Calculations on Hg₄Rb₃KCs₄Te₄ (#16) with MACE-MPA-0 (machine-learned potential) yield a volume per atom of 42.8 Å^3/atom. Calculations on Ga₄In₄N₇As (#6) with BEEF-vdW yield a DOS within ~0.4 eV of E_F of 0.061 states/eV per atom. With GGA-PBEsol, we obtain for Mn₃Ta₂Ge (#166) a DOS within ~0.4 eV of E_F of 0.954 states/eV per atom, a spin polarization around the Fermi energy of 45.99 % and a max. atomic spin moment m_s of 1.118 Bohr magnetons. With r2SCAN+D4, we obtain for Al₄CdAs₂P₂S (#6) a m_e* of 0.33 mₑ. Calculations on the (112̄0) surface of Mg₅CaAs₄ (#164) (4.3 Å film) with HSE yield a specific surface energy of 0.73 J m-2. With DFT-LDA, we obtain for VNbGe₂Sb₂ (#99) a DOS within ~0.4 eV of E_F of 0.382 states/eV per atom. Calculations on the (1 0 0) surface of HgGeSe (#11) (7.9 Å film) with GGA-PBEsol yield a specific surface energy of 0.28 J m-2. Calculations on the (100) surface of RhPdGa (I4mm) (11.6 Å film) with HSE (remark: doubtful: it includes the strain energy of another functional's geometry) yield a specific surface energy of 1.97 J m-2. Calculations on InZn₂Hf₃ (#123) with GGA-PBEsol yield a B_0 of 115 GPa. Calculations on the (0 1 0) surface of Ga₃In₂As₂Sb₃ (#44) (8.6 Å film) with r²SCAN yield an E_vac − E_VBM of 4.69 eV. Calculations on Ni substituting for Cu in La4CuZn (P4/mmm) (1 in 4) with HSE yield a DOS within ~0.4 eV of E_F of 0.918 states/eV per atom. With r²SCAN, we obtain for the (11-20) surface of Sc2C (P-3m1) (8.2 Å film) a DOS within ~0.2 eV of E_F of 0.727 states/eV per atom. With HSE, we obtain for the (1 0 1) surface of RuCaB (#129) (10.6 Å film) (remark: doubtful: it includes the strain energy of another functional's geometry) a specific surface energy of 1.23 J m-2. With DFT-LDA, we obtain for N_S (site 5 of 8) in V₃MoS₈ (#1) (1 in 16) a DOS within ~0.4 eV of E_F of 0.524 states/eV per atom, a spin polarization around the Fermi energy of -5.23 %, a total spin magnetic moment of the cell of 2.799 Bohr magnetons and a max. atomic spin moment m_s of 0.916 Bohr magnetons. With r²SCAN, we obtain for the (112̄0) surface of InHf₂N (#160) (8.0 Å film) a DOS within ~0.2 eV of E_F of 0.615 states/eV per atom. Calculations on the (1 1 0) surface of SnNiPdZr (#216) (9.1 Å film) with HSE yield a DOS within ~0.2 eV of E_F of 0.458 states/eV per atom. With r²SCAN, we obtain for the (112̄0) surface of O3-TiNaS₂ (13.9 Å film) a specific surface energy of 0.59 J m-2. Calculations on Co substituting for Ni (site 1 of 2) in RhNi3Al4 (P4/mmm) (1 in 12) with optB88-vdW yield a DOS within ~0.4 eV of E_F of 0.475 states/eV per atom. With r2SCAN+D3(BJ), we obtain for a sheet of Na2HfI6 (R-3) (2 layers) an E_vac − E_VBM of 6.78 eV. With GGA-PBEsol, we obtain for the (100) surface of MgTaGe (P4/nmm) (11.9 Å film) a DOS within ~0.2 eV of E_F of 0.565 states/eV per atom. With GGA-PBEsol, we obtain for Ni_Pd (site 2 of 3) in Bi₂Pd₃S₂ (#12) (1 in 12) a DOS within ~0.4 eV of E_F of 0.342 states/eV per atom. With SevenNet-l3i5 (machine-learned potential), we obtain for Au5Ag4In2 (Pbam) (remark: without LO-TO splitting) a maximum zone-center phonon frequency (no LO-TO splitting) of 152 cm-1. Calculations on SnZrS₄ (#8) with TM (remark: doubtful: it includes the strain energy of another functional's geometry) yield a formation energy from the elements of -1.05 eV/atom. With r2SCAN+D3(BJ)-ATM, we obtain for the (0001) surface of ZrSc₃ (#194) (7.6 Å film) a DOS within ~0.2 eV of E_F of 1.703 states/eV per atom.